Simulation summary

[HSE06 on r²SCAN geometries] a-InGaZnO4 (cooling rate 3 K/ps), O atom (bonded to 1 In, 1 Ga and 2 Zn; 3.73 Å from the defect) at an O vacancy holding two H (charge +2; as one H on metal and a hydroxyl; the missing O was bonded to 2 In and 1 Zn; nearest metals In at 2.1 Å, Zn at 2.1 Å, In at 2.2 Å, Ga at 2.9 Å and Zn at 3.4 Å) (remark: such values missed their lab check; a learned potential made the glass): quadrupole coupling C_Q of ¹⁷O = 3.40 MHz